With r²SCAN, we obtain for SrOs<sub>4</sub>B<sub>4</sub> (P4<sub>2</sub>/n) a calculated density of 12.77 g/cm^3, an atomization energy per atom of 6.84 eV/atom and a N(E<sub>F</sub>) of 0.781 per eV per atom.
Calculations on Ga<sub>3</sub>OCl<sub>5</sub> (P-1) with r2SCAN+rVV10 yield a calculated density of 2.99 g/cm^3, an E<sub>hull</sub> (compound itself excluded from the hull) of 34 meV atom⁻¹ and an atomization energy per atom of 3.46 eV/atom.